First-principles data

Compound & Symmetry & Case & Method & Remark & Oxygen-17 hyperfine interaction tensor eigenvalue closest to zero [MHz] & ¹⁷O principal hyperfine coupling constant (middle by magnitude) [MHz] & Oxygen-17 hyperfine interaction tensor eigenvalue farthest from zero [MHz] & A$_{iso}$^core(¹⁷O) [MHz] \\
\hline
monoclinic ZrO2 & P21/c & Ge on Zr's site next to Ge on Zr's site, charge -1, spin 1/2, about C1 symmetry, nucleus: O with 1 Ge at 1.87 Å and 2 Zr at 2.09 to 2.11 Å, 1.87 Å from the atom with the most spin & HSE06 hybrid DFT & this charge is never the stable one & -10.3 & -10.6 & -40.2 & 7.76 \\
corundum (Al$_{2}$O$_{3}$) & - & C–Si defect pair (C$_{\mathrm{O}}$–Si$_{\mathrm{Al}}$), charge 0, spin 1/2, about C1 symmetry, nucleus: O with 4 Al at 1.85 to 1.97 Å, 2.74 Å from the atom with the most spin & HSE06 hybrid DFT & - & -19.2 & -19.2 & -34.8 & 3.75 \\
baddeleyite-type HfO$_{2}$ & - & Ba–Ta defect pair (Ba$_{\mathrm{Hf}}$–Ta$_{\mathrm{Hf}}$), charge -2, spin 1/2, about C1 symmetry, nucleus: O with 3 Hf at 2.02 to 2.40 Å, 1 O at 2.32 Å and 1 Ta at 2.35 Å, 2.35 Å from the atom with the most spin & HSE06 hybrid DFT & - & 1.41 & 3.85 & -6.28 & 0.69 \\
β-Ga2O3 & C2/m & Re on Ga's site, charge +3, spin 1/2, on the Ga site with 6 O at a mean 2.00 Å, about Cs symmetry, nucleus: O with 1 Re at 1.89 Å and 2 Ga at 1.96 Å, 1.89 Å from the atom with the most spin & HSE06 hybrid DFT & - & -0.96 & 1.14 & 7.38 & -3.06 \\
MgO & Fm-3m & Sc on Mg's site next to Ti on Mg's site, charge +1, spin 1, about C2v symmetry, nucleus: O with 6 Mg at 2.08 to 2.11 Å, 4.7 Å from the atom with the most spin, mean of 2 alike & HSE06 hybrid DFT & - & -0.31 & -0.31 & -0.73 & 0.03 \\